At the r2SCAN level, AlCaNY2 (P4/mmm, No. 123) shows a calculated energy band gap of 0.00 eV.

At the HSE06 level, Br2Cl2K6O (C2/m, No. 12) shows a calculated energy band gap of 2.81 eV.

According to HSE06, CsIn2Sn2Br7 (Imm2) has a calculated energy band gap of 1.84 eV.

According to HSE06, rock-salt ErSb (Fm-3m) (remark: 4f levels left out) has a calculated energy band gap of 0.00 eV.

At the HSE06 level, C8H11Cl2CuN2 (P-1, No. 2) shows a calculated energy band gap of 3.45 eV.

According to HSE06, C16H20N10O8Zn (P-1, No. 2) has a calculated energy band gap of 4.51 eV.

According to HSE06, F2K2O2 (P21/c, No. 14) has a calculated energy band gap of 3.85 eV.

At the HSE06 level, AsF3O4Sn3 (R3, No. 146) shows a calculated energy band gap of 4.65 eV.